Simulation summary

Formula  Symmetry  Functional  Electron band mass [m_0]
HfSnGeSiO8  C2, #5  DFT-LDA  0.72
Ge2SnSiO8  Pmmm, #47  PBE+D3  0.21
LiPSe2  Cc, #9  DFT (PBE)  0.40
Al2InGa9Se12  P31m  DFT-LDA  0.10
HfSSe  P2/m, #10  DFT-LDA  0.41
K4Na4O2ICl3  Amm2, #38  r2SCAN meta-GGA  0.43
chalcopyrite CdGeP2  I-42d  DFT (PBEsol)  0.08
BaPbTiSnO6  Pm, #6  optB86b-vdW+U  0.43